We ran DFT-PBEsol on a (11-20) slab of ordered Hf0.75Ti0.25P (approx. thickness 7 Å, As instead of the outermost P) and found that its computed E_g is 0.00 eV. We ran DFT-r2SCAN on a (001) slab of MoPt2 (approximately 12 Å thick) and found that its computed E_g is 0.00 eV. We ran r2SCAN+rVV10 on the (010) surface of NaCoNi2O6 (C2/m) (12.5 Å film) and found that its computed E_g is 0.74 eV. When the (110) facet of HfAg4Zn5 (P4/mmm, no. 123) (6.5 Å thick film) is calculated with DFT-HSE06, the computed E_g is 0.00 eV.